* LiNbO3-type ZnSnO3 [R3c]: DFT (r2SCAN) shear modulus of elasticity 84 GPa, E-modulus 221 GPa